crystal & space group & system & functional & remark & result & observed \\
\hline
the reaction SiClCH3* → SiCH3* + Cl* on Si-terminated CoSi2(111) & - & - & harmonic transition-state theory on RPBE//rev-vdW-DF2 & - & base-10 logarithm of the forward reaction rate constant in s⁻¹ at 200 °C 4.4; base-10 logarithm of the forward reaction rate constant in s⁻¹ at 300 °C 5.8; base-10 logarithm of the forward reaction rate constant in s⁻¹ at 400 °C 6.8; 300 °C reverse rate constant per site at unit coverages, log10(k/s⁻¹) 5.2 & - \\
amorphous In-Ga-Zn oxide (In:Ga:Zn = 1:3:6) & - & In atom (neighbours O at 2.05, 2.09, 2.13, 2.19 and 2.25 Å; nearest metal Ga at 3.07 Å), defect-free, quenched sample 2 & HSE06 ΔSCF on r2SCAN geometries & not checked against measurements; a learned potential made the glass & XPS chemical shift ΔE$_b$ of the In 3d level relative to its mean in the defect-free film 0.28 eV & - \\
4H-silicon carbide & P6$_3$mc, no. 186 & V$_\text{Si}$-H$_\text{i}$ pair, 4H polytype, charge -2, spin 1/2, on the quasi-cubic site of Si, about C1 symmetry, nucleus: Si with 4 C at 1.84 to 1.90 Å, 1.84 Å from the atom with the most spin & r2SCAN on HSE06 geometries & - & site spin magnetisation (Voronoi-cell integration) 0.011 electrons & - \\
ZrSi2 & Cmcm & (010) surface, outer planes as cut: Si/Zr/Si2/Zr at depths of 0.0/0.8/2.9/5.0 Å, axes: 3.7 × 14.8 × 3.7 Å & optB88-vdW//rev-vdW-DF2 & not checked against measurements & E$_{vac}$ − E$_F$ 4.42 eV & ZrSi2 (Cmcm): work function = 3.9 eV (approximate mid-value of reported values) \\
He + Zn system (two neutral atoms in free space) & - & lowest electronic state found, head-on collision, by centre-of-mass energy & scalar-relativistic MP2 & not checked against measurements & classical turning point at 1 eV 1.844 Å; classical turning point at 3 eV 1.415 Å; classical turning point at 10 eV 1.054 Å; classical turning point at 30 eV 0.803 Å; classical turning point at 100 eV 0.556 Å; classical turning point at 300 eV 0.370 Å & - \\
Si–C bond cleavage in the low-k organosilicate cluster model Si(OSiH$_3$)$_3$–CH$_3$ by OH⁻ with N(CH$_3$)$_4$⁺ in aqueous solution & - & 3 further explicit waters, etchant at 1 mol/L, its parts already together, associative path & ωB97M-V/SMD//B3LYP-D4 & this method missed its lab check & ΔG‡(25 °C, largest rise from reactants or any earlier minimum) 126.7 kJ/mol; log10(k$_{Eyring}$/s⁻¹) per bond at 25 °C with 1 mol/L pre-associated etchant -9.4 & - \\
a-InZnO (In:Zn = 1:5) & - & Zn atom (bonded to 4 O at 1.91 to 2.01 Å) (the lower in coupling of 2 such), defect-free, quenched sample 2 & HSE06 on r2SCAN geometries & such values missed their lab check; a learned potential made the glass & ⁶⁷Zn NQCC (C_Q) -20.8 MHz & - \\
Cu3Au & Pm-3m & antiphase boundary on (111), with a shift of 1/2[1-10] & RPBE on r2SCAN geometries & the same calculation in r2SCAN missed its lab check & planar fault energy 72.9 mJ/m² & - \\
Si(100)-(2×1), with one Cl on each dimer atom & - & C atom (in CH3; bonded to 3 H, and to Si of the surface) of reacted InMe3 (split into C2H6ClIn (with Cl from the slab, with no bond to the surface) and CH3 (on Si)), coverage 0.85 per nm² & PBEsol ΔSCF on r2SCAN+rVV10 geometries & not checked against measurements; other products may be lower & C 1s CLS (ref.: C bonded to 3 H and In in InMe3 gas) -0.11 eV & - \\
titanium nitride & Fm$\bar{3}$m, no. 225 & I$_\text{i}$, I takes a site of N and pushes that atom out, under 1 bar of I2, if no compound forms & RPBE on rescaled r2SCAN geometries & not checked against measurements; the small cell strains the interstitial, raising its energy & log10 of the iodine solubility (atoms per host atom) at 100 °C -195.8; log10 of the iodine solubility (atoms per host atom) at 400 °C -110.6; log10 of the iodine solubility (atoms per host atom) at 800 °C -71.1 & - \\
Si + Sc system (two neutral atoms in free space) & - & lowest electronic state found, relative to the separate atoms & scalar-relativistic CCSD(T) & not checked against measurements & pair interaction energy at an interatomic distance of 0.45 Å 910.0 eV; pair interaction energy at an interatomic distance of 0.5 Å 676.4 eV; pair interaction energy at an interatomic distance of 0.6 Å 404.2 eV; pair interaction energy at an interatomic distance of 0.7 Å 263.5 eV; pair interaction energy at an interatomic distance of 0.8 Å 179.3 eV; pair interaction energy at an interatomic distance of 0.9 Å 118.8 eV & - \\
polar o-phase (Pca21) ZrO$_2$ (101) film with 4 layers of metal ions and vacuum on both sides & - & polar axis c, 1×2 cell, with 1 × (O²⁻ added on the positive face and O²⁻ taken off on the negative face) per 74 Å² cell & r2SCAN+rVV10 & not checked against measurements; it may have no barrier to the lower form; only metastable & mean M–(μ_2-O) bond distance on the face with negative bound charge 2.02 Å; average Bader charge of 2-fold cation-coordinated oxygen at the negatively polarized surface -1.26 e; mean M–(μ_3-O) bond distance on the face with negative bound charge 2.14 Å; average Bader charge of 3-fold cation-coordinated oxygen at the negatively polarized surface -1.31 e & - \\
the reaction cyclo[CCCHCHCH]* → CCHCHCHC* on Si-terminated TaSi2(10-12) & - & - & optB88-vdW//rev-vdW-DF2 & not checked against measurements; the surface itself rearranges & reaction energy at infinite separation of the adsorbed species -0.02 eV & - \\
wz-GaN with a cation-site Sc concentration of 8.33% & - & (0001) film at +3% biaxial strain, one quasi-random Ga44Sc4N48 cell & DFT (LDA) & not checked against measurements & unit-cell edge length a 3.275 Å; lattice constant c 5.054 Å & - \\
gas-phase oxidative addition Ru(PhEt) + CH3CH2I → Ru(C2H5)(PhEt)I & - & PhEt: ethylbenzene & PW6B95-D3(BJ)//ωB97X-D3(BJ) (ωB97X-V for some structures) & the same calculation in ωB97M-V missed its lab check on transition metals' reaction enthalpies & ΔH$_{rxn}$ at 298 K -303.8 kJ/mol & - \\
a-HfO$_2$ with 6.7 F/nm² & - & ligand transfer F* + Zn(CH3)2 → CH3* + ZnF(CH3), which hands CH3 to a top Hf atom (originally bonded to 5 F and 1 O), 1.19 nm² cell & r2SCAN+rVV10 & one patch of a glass that a learned potential made; the surface is metastable, as it has a lower form & C-Hf separation at the saddle point (bond formed in the reaction) 2.28 Å; Zn-F separation at the saddle point (bond formed in the reaction) 1.86 Å; zinc-carbon distance in the transition-state geometry, for the bond that breaks 2.69 Å; fluorine-hafnium distance in the transition-state geometry, for the bond that breaks 2.16 Å; lower bound on the magnitude of the transition-state imaginary frequency 80 cm^-1 & - \\
an isolated pair of neutral K and Ba atoms & - & lowest electronic state found, classical scattering by the repulsive part of the potential, by centre-of-mass energy & scalar-relativistic PBE0 & not checked against measurements & σ$_m$ at 100 eV 5.20 Å²; σ$_m$ at 300 eV 3.00 Å²; σ$_m$ at 1000 eV 1.47 Å²; σ$_m$ at 3000 eV 0.722 Å² & - \\
pristine NiAl(110) & - & F atom (bonded to C; one of 3 alike) of intact adsorbed CF3COOH, coverage 1.08 per nm² & r2SCAN ΔSCF on r2SCAN+rVV10 geometries & not checked against measurements & F 1s BE shift (after adding the work function of the surface without adsorbates, reference: F attached to C in CF$_3$COOH vapor) -2.26 eV; initial-state component of the F 1s binding energy shift with respect to F bound to C in gaseous CF$_3$COOH, vacuum-referenced by adding the adsorbate-free surface's work function -0.19 eV; F 1s core-level shift minus its initial-state part, both relative to F bonded to C in gas-phase CF$_3$COOH and with the adsorbate-free surface work function added -2.07 eV & - \\
a-InGaZnO$_4$ (cooling rate 3 K/ps) & - & O atom (neighbours Ga at 1.88 Å (which has 4 O), Ga at 2.03 Å (5 O), In at 2.12 Å (5 O); 2.09 Å from the defect) at an O vacancy (charge +2; the missing O was bonded to 1 In, 1 Ga and 2 Zn; nearest metals Ga at 1.9 Å, In at 2.1 Å, Zn at 2.5 Å, Zn at 2.5 Å and In at 3.7 Å) & HSE06 on r2SCAN geometries & such values missed their lab check; a learned potential made the glass & ¹⁷O quadrupolar coupling constant C_Q 4.57 MHz; η (EFG) 0.69 & - \\
the product complex of the gas-phase abstraction RhCl3 + H → RhCl2 + HCl & - & doublet & ωB97X-D3(BJ) & - & sum of Hirshfeld charges on the atoms of the first reactant -0.13 e; net spin population on the first reactant fragment 1.00 & - \\
O + Ge system (two neutral atoms in free space) & - & lowest electronic state found, classical scattering by the repulsive part of the potential, O striking Ge at rest, by laboratory energy & scalar-relativistic r2SCAN & not checked against measurements & cross-section for nuclear stopping at an energy of 122 eV 86.9 eV Å²; cross-section for nuclear stopping at an energy of 366 eV 152 eV Å²; cross-section for nuclear stopping at an energy of 1220 eV 237 eV Å²; cross-section for nuclear stopping at an energy of 3661 eV 321 eV Å² & - \\
a parallel bilayer of SnSe2 on GaSe in AbbA BcA stacking & - & sites lettered from the bottom, anions in capitals, strained to a common lattice & rev-vdW-DF2 & not checked against measurements & electrostatic potential jump from the vacuum below to the vacuum above -106.2 mV; ω$_{shear}$ (rigid layers) 13.8 cm^-1; interlayer breathing mode of rigid layers 26.0 cm^-1 & - \\
SiO2 & - & recoiling Si atom, α-quartz structure, bonded to 4 O, 180-atom cell at 0 K, kicked about 3° off the line of one of its bonds, towards that neighbour, 3° from pointing at a bonded neighbour, 109° from the c axis, on a line that passes 0.1 Å from the O atom 1.6 Å ahead, one trajectory after a recoil of 29.7 eV & r2SCAN molecular dynamics & - & recoil atom kinetic energy after 36.74 fs 0.32 eV; recoil atom kinetic energy after 56.72 fs 0.16 eV; recoil atom kinetic energy after 81.52 fs 1.03 eV; recoil atom kinetic energy after 122.46 fs 0.37 eV; recoil atom kinetic energy after 185.75 fs 0.12 eV; recoil atom kinetic energy after 276.43 fs 0.02 eV & - \\
amorphous oxide with a metal composition of In:Ga:Zn = 4:2:3 & - & Ga atom (with a share of the trapped electrons; neighbours O at 1.89, 1.92 and 1.92 Å; nearest metal Zn at 2.53 Å; 1.62 Å from the defect) at an O vacancy (charge 0; the missing O was bonded to 1 In, 1 Ga and 1 Zn; nearest metals Ga at 1.6 Å, Zn at 1.7 Å, In at 2.3 Å, In at 3.0 Å and Zn at 3.1 Å) & r2SCAN ΔSCF & not checked against measurements; a learned potential made the glass & XPS chemical shift ΔE$_b$ of the Ga 2p level relative to its mean in the defect-free film -0.53 eV & - \\